First-principles data

1.4×10²¹ cm⁻³ Zn-doped InAlP2 (P-4m2 host, Al-site dopant fraction 12.5%), atomically ordered alloy, neutral dopants on a regular lattice, r2SCAN cell of the dopant-free crystal, SOC off by TASK on r2SCAN geometries (remark: not checked against measurements) → E_V − E_F (undoped host with the same number of holes in jellium) 0.303 eV
GaP (F-43m) with Mg on 3.12% of the Ga sites (7.7×10²⁰ cm⁻³), periodic array of neutral dopants, at the undoped r2SCAN lattice, no spin-orbit coupling by DFT-r2SCAN (remark: not checked against measurements) → E_V − E_F 0.200 eV, CBM position above E_F 2.039 eV
AlSb (F-43m) with Mg on 3.12% of the Al sites (5.4×10²⁰ cm⁻³), periodic array of neutral dopants, at the undoped r2SCAN+rVV10 lattice, no spin-orbit coupling by LAK on r2SCAN geometries (remark: not checked against measurements) → E_V − E_F 0.165 eV, CBM position above E_F 1.783 eV
F-43m ZnTe containing 5.6×10²⁰ cm⁻³ of As_Te defects (3.12% of Te sites), periodic dopant array, charge state q = 0, cell fixed to the undoped r2SCAN+rVV10 lattice, no SOC by LAK on r2SCAN geometries (remark: not checked against measurements) → E_V − E_F 0.153 eV, CBM position above E_F 2.231 eV
InSb (F-43m) with Zn on 1.56% of the In sites (2.3×10²⁰ cm⁻³), periodic array of neutral dopants, at the undoped r2SCAN+rVV10 lattice, no spin-orbit coupling by DFT-r2SCAN (remark: not checked against measurements) → E_VBM − E_F (pristine host, rigid bands, equal hole concentration) 0.128 eV, rigid-band density of states at the Fermi level of the undoped host at the same hole concentration 2.7e+21 per eV per cm³
GaAlAs2:Cd (P-4m2, [Cd] = 6.8×10²⁰ cm⁻³, 6.25% of Al sites), atomically ordered alloy, neutral dopants on a regular lattice, r2SCAN cell of the dopant-free crystal, SOC off by DFT-r2SCAN (remark: not checked against measurements) → E_V − E_F (undoped host with the same number of holes in jellium) 0.185 eV
GaP (F-43m) with Be on 3.12% of the Ga sites (7.7×10²⁰ cm⁻³), periodic array of neutral dopants, at the undoped r2SCAN lattice, no spin-orbit coupling by LAK on r2SCAN geometries (remark: not checked against measurements) → E_VBM − E_F (pristine host, rigid bands, equal hole concentration) 0.208 eV, rigid-band density of states at the Fermi level of the undoped host at the same hole concentration 5.7e+21 per eV per cm³
GaAlAs2:C (P-4m2, [C] = 3.4×10²⁰ cm⁻³, 1.56% of As sites), atomically ordered alloy, neutral dopants on a regular lattice, r2SCAN cell of the dopant-free crystal, SOC off by DFT-r2SCAN (remark: not checked against measurements) → E_V − E_F 0.116 eV, CBM position above E_F 1.544 eV
BP (F-43m) with C on 1.56% of the P sites (6.7×10²⁰ cm⁻³), periodic array of neutral dopants, at the undoped r2SCAN lattice, no spin-orbit coupling by DFT-r2SCAN (remark: not checked against measurements) → E_VBM − E_F (pristine host, rigid bands, equal hole concentration) 0.229 eV, rigid-band density of states at the Fermi level of the undoped host at the same hole concentration 4.5e+21 per eV per cm³
1.4×10²¹ cm⁻³ Zn-doped GaAlAs2 (P-4m2 host, Al-site dopant fraction 12.5%), atomically ordered alloy, neutral dopants on a regular lattice, r2SCAN cell of the dopant-free crystal, SOC off by TASK on r2SCAN geometries (remark: not checked against measurements) → E_V − E_F 0.267 eV, CBM position above E_F 2.167 eV
crystalline BP (F-43m) containing 6.25 Mg_B impurities per hundred B sites (2.7×10²¹ cm⁻³), regularly spaced neutral dopants, constrained to the pristine r2SCAN cell, no SO coupling by DFT-r2SCAN (remark: not checked against measurements) → E_VBM − E_F (pristine host, rigid bands, equal hole concentration) 0.552 eV, rigid-band density of states at the Fermi level of the undoped host at the same hole concentration 7.8e+21 per eV per cm³
AlSb (F-43m) with Ge on 3.12% of the Sb sites (5.4×10²⁰ cm⁻³), periodic array of neutral dopants, at the undoped r2SCAN+rVV10 lattice, no spin-orbit coupling by LAK on r2SCAN geometries (remark: not checked against measurements) → E_V − E_F (undoped host with the same number of holes in jellium) 0.180 eV
Si3Ge:Tl (P-4m2, [Tl] = 7.5×10²⁰ cm⁻³, 2.08% of Si sites), chemically ordered alloy, neutral supercell dopants, site coordinated by 2 Si + 2 Ge, host r2SCAN lattice constants, mm2 site symmetry, SOC neglected by TASK on r2SCAN geometries (remark: not checked against measurements; another form is close in energy, and other methods may prefer it) → E_V − E_F (undoped host with the same number of holes in jellium) 0.317 eV
heavily zinc-doped germanium (Fd-3m, 3.12% of sites substituted, 1.4×10²¹ cm⁻³), periodic charge-neutral doping, pristine r2SCAN lattice constants, SOC not included, using the L-valley conduction band edge by HSE06 on r2SCAN geometries (remark: not checked against measurements; the Fermi level is uncertain) → E_V − E_F 0.800 eV, CBM position above E_F 1.332 eV
Si (Fd-3m) with Be on 3.12% of the Si sites (1.5×10²¹ cm⁻³), periodic array of neutral dopants, at the undoped r2SCAN lattice, no spin-orbit coupling by LAK on r2SCAN geometries (remark: not checked against measurements) → E_VBM − E_F (pristine host, rigid bands, equal hole concentration) 0.594 eV, rigid-band density of states at the Fermi level of the undoped host at the same hole concentration 8.9e+21 per eV per cm³
GaAlAs2:Cd (P-4m2, [Cd] = 3.4×10²⁰ cm⁻³, 3.12% of Ga sites), atomically ordered alloy, neutral dopants on a regular lattice, r2SCAN cell of the dopant-free crystal, SOC off by DFT-r2SCAN (remark: not checked against measurements) → E_V − E_F (undoped host with the same number of holes in jellium) 0.121 eV
F-43m AlP containing 7.6×10²⁰ cm⁻³ of Cd_Al defects (3.12% of Al sites), regularly spaced neutral dopants, constrained to the pristine r2SCAN cell, no SO coupling by DFT-r2SCAN (remark: not checked against measurements) → E_VBM − E_F (pristine host, rigid bands, equal hole concentration) 0.129 eV, rigid-band density of states at the Fermi level of the undoped host at the same hole concentration 8.5e+21 per eV per cm³
AlP (F-43m) with Be on 6.25% of the Al sites (1.5×10²¹ cm⁻³), periodic array of neutral dopants, at the undoped r2SCAN lattice, no spin-orbit coupling by HSE06 on r2SCAN geometries (remark: not checked against measurements) → E_V − E_F (undoped host with the same number of holes in jellium) 0.219 eV
Si3Ge (P-4m2) with Tl on 4.17% of the Si sites (1.5×10²¹ cm⁻³), ordered alloy, periodic array of neutral dopants, site beside 2 Si and 2 Ge, at the undoped r2SCAN lattice, site symmetry mm2, no spin-orbit coupling by LAK on r2SCAN geometries (remark: not checked against measurements; another form is close in energy, and other methods may prefer it) → E_VBM − E_F (pristine host, rigid bands, equal hole concentration) 0.422 eV, rigid-band density of states at the Fermi level of the undoped host at the same hole concentration 6e+21 per eV per cm³
Ge (Fd-3m) with Mg on 0.781% of the Ge sites (3.4×10²⁰ cm⁻³), periodic array of neutral dopants, at the undoped r2SCAN lattice, no spin-orbit coupling, conduction band edge taken at L by LAK on r2SCAN geometries (remark: not checked against measurements) → E_VBM − E_F (pristine host, rigid bands, equal hole concentration) 0.322 eV, rigid-band density of states at the Fermi level of the undoped host at the same hole concentration 3.5e+21 per eV per cm³
F-43m AlP containing 7.6×10²⁰ cm⁻³ of Be_Al defects (3.12% of Al sites), regularly spaced neutral dopants, constrained to the pristine r2SCAN cell, no SO coupling by LAK on r2SCAN geometries (remark: not checked against measurements) → E_VBM − E_F (pristine host, rigid bands, equal hole concentration) 0.129 eV, rigid-band density of states at the Fermi level of the undoped host at the same hole concentration 8.6e+21 per eV per cm³
1.4×10²¹ cm⁻³ Be-doped InAlP2 (P-4m2 host, Al-site dopant fraction 12.5%), atomically ordered alloy, neutral dopants on a regular lattice, r2SCAN cell of the dopant-free crystal, SOC off by HSE06 on r2SCAN geometries (remark: not checked against measurements) → E_VBM − E_F (pristine host, rigid bands, equal hole concentration) 0.306 eV, rigid-band density of states at the Fermi level of the undoped host at the same hole concentration 9e+21 per eV per cm³
InAlP2:Be (P-4m2, [Be] = 6.8×10²⁰ cm⁻³, 6.25% of Al sites), atomically ordered alloy, neutral dopants on a regular lattice, r2SCAN cell of the dopant-free crystal, SOC off by HSE06 on r2SCAN geometries (remark: not checked against measurements) → E_VBM − E_F (pristine host, rigid bands, equal hole concentration) 0.219 eV, rigid-band density of states at the Fermi level of the undoped host at the same hole concentration 6.5e+21 per eV per cm³
V-doped 2H-MoTe2 (P63/mmc) with 3.12% of Mo sites substituted (4.1×10²⁰ cm⁻³), neutral dopants periodically arranged in the layered bulk, cell fixed to the undoped r2SCAN+rVV10 one, spin-orbit interaction omitted by LAK on r2SCAN+rVV10 geometries (remark: not checked against measurements; the sampled k-points may miss some valleys) → E_V − E_F (undoped host with the same number of holes in jellium) 0.106 eV